DFT results

r2SCAN predicts that Al3IrPd2Y3 in P-62m has a ΔE_f of -0.94 eV atom⁻¹.